## cubic ordered HgTe0.25S0.75 (P-43m)
DFT (LDA) results
formation enthalpy: -0.23 eV/atom

## rhombohedral HfTaVC2 (R3m)
SevenNet-0 (machine-learned potential) results
wavenumber of the lowest-lying optical phonon at the Brillouin zone centre (negative if imaginary): 84.65 cm⁻¹